Computed values

According to DFT-PBEsol, Pu2Rh2In in P4/mbm (+4.5% shear strain between [110] and [001]) has a mean nearest-neighbour (NN) spacing of 2.762 Å, a d_min(Pu–first shell) of 2.709 Å and a largest Pu–ligand distance in the first coordination shell of 2.981 Å.

According to DFT-HSE06, intermetallic HfPdNiAl in F4̄3m, no. 216 has a formation energy per atom of -0.8 eV per atom.